Computed values

We ran PBEsol on TiTe3 [P4/mmm, tetragonal] (biaxially strained by -1% in the (110) plane) and found that its lattice parameter a is 4.246 Å, its unit cell dimension c is 5.992 Å, its calculated density is 6.620 g/cm³, its mean NN distance is 2.981 Å, its minimum first-shell coordination distance d_min of Te is 2.981 Å and its maximum distance from Te to its first-shell neighbors is 3.023 Å.

When Co3RuNb2 [R-3m, rhombohedral] (biaxially strained by -1.5% in the (0001) plane) is calculated with r2SCAN, the lattice parameter a is 4.696 Å, the unit cell dimension c is 12.21 Å, the calculated density is 9.907 g/cm³, the mean NN distance is 2.504 Å, the minimum first-shell coordination distance d_min of Nb is 2.768 Å and the maximum distance from Nb to its first-shell neighbors is 2.941 Å.